Heusler AlHfNi2
functional: HSE06+D3
Ni spin moment: 0.25 Bohr magnetons